Computed values

* wurtzite AlN (P63mc), Ca on Al's site next to Li on Al's site, charge 0, spin 1/2, about C1 symmetry, nucleus: N with 1 N at 1.39 Å, 2 Al at 1.99 to 2.01 Å, 1 Li at 2.04 Å and 1 Ca at 2.48 Å, with the most spin: DD-PBE0 on HSE06 geometries (remark: the sign means little, as η is near 1) C_Q(¹⁴N) -3.89 MHz
* hexagonal GaN, Ir_i, charge 0, spin 1/2, about Cs symmetry, nucleus: N with 3 Ga at 1.88 to 2.02 Å and 1 Ir at 1.99 Å, 1.99 Å from the atom with the most spin, mean of 2 alike: r2SCAN on HSE06 geometries C_Q(¹⁴N) -1.02 MHz, integrated spin magnetization in the atom's Voronoi volume 0.199 electrons